{"formula": "Cs4Cu3Ag", "sg": "#25", "xc": "AM05", "E_form [eV atom⁻¹]": 0.34}
{"formula": "HfAgGa", "sg": "#187", "xc": "DFT-PBEsol", "E_form [eV atom⁻¹]": -0.30}
{"formula": "Mg6PdIn2", "sg": "P-62m", "xc": "vdW-DF-cx", "E_form [eV atom⁻¹]": -0.26}
{"formula": "Ag4Sn2Se3STe2", "sg": "#1", "xc": "SevenNet-0+D3(BJ) (machine-learned potential)", "E_form [eV atom⁻¹]": -0.16}
{"formula": "Cu2In2Te3S", "sg": "#5", "xc": "DFT-PBEsol", "E_form [eV atom⁻¹]": -0.28}
{"formula": "Ba2Cd2O2SeTe", "sg": "#156", "xc": "DFT-PBEsol", "E_form [eV atom⁻¹]": -1.62}
{"formula": "Ga4In2PSb5", "sg": "#156", "xc": "SCAN", "E_form [eV atom⁻¹]": -0.13}
{"formula": "GaAl2P3", "sg": "#71", "xc": "SCAN", "remark": "doubtful: it includes the strain energy of another functional's geometry", "E_form [eV atom⁻¹]": -0.23}
{"formula": "Li2TlSbO4", "sg": "#121", "xc": "r2SCAN+D4", "E_form [eV atom⁻¹]": -1.59}
{"formula": "BaIr2Sb2", "sg": "#139", "xc": "PET-OMat-S (machine-learned potential)", "E_form [eV atom⁻¹]": -0.46}
{"formula": "Zr3NbN2", "sg": "#38", "xc": "DFT-r2SCAN", "E_form [eV atom⁻¹]": -1.28}
{"formula": "AuAs", "sg": "#164", "xc": "DFT-PBEsol", "E_form [eV atom⁻¹]": 0.05}
{"formula": "chalcopyrite AgFeSe2", "sg": "#122", "xc": "DFT-PBEsol", "E_form [eV atom⁻¹]": -0.11}
{"formula": "Y2ScAg3", "sg": "P4/mmm", "xc": "r2SCAN+SOC", "E_form [eV atom⁻¹]": -0.32}
{"formula": "BaPb2V6O18", "sg": "#5", "xc": "DFT-PBEsol", "E_form [eV atom⁻¹]": -2.32}
{"formula": "IrCu", "sg": "#166", "xc": "DFT-PBEsol", "E_form [eV atom⁻¹]": 0.12}
{"formula": "BaPtF", "sg": "#166", "xc": "DFT-PBEsol", "E_form [eV atom⁻¹]": -2.24}
{"formula": "Li3CoNi5Ge3", "sg": "#44", "xc": "PET-OMat-S (machine-learned potential)", "E_form [eV atom⁻¹]": -0.35}
{"formula": "BaSiS3", "sg": "C2/m", "xc": "DFT-PBEsol", "E_form [eV atom⁻¹]": -1.39}
{"formula": "In2B2As3Sb", "sg": "#8", "xc": "DFT-HSE06", "E_form [eV atom⁻¹]": 0.13}
{"formula": "Mg3ZnS2Se2", "sg": "#5", "xc": "DFT-PBEsol", "E_form [eV atom⁻¹]": -1.16}
{"formula": "IrGe2", "sg": "#225", "xc": "DFT-HSE06", "E_form [eV atom⁻¹]": -0.29}
{"formula": "CsSbTeO6", "sg": "#149", "xc": "DFT-r2SCAN", "E_form [eV atom⁻¹]": -1.49}
{"formula": "MnZn3Te4", "sg": "#111", "xc": "DFT-PBEsol", "E_form [eV atom⁻¹]": -0.28}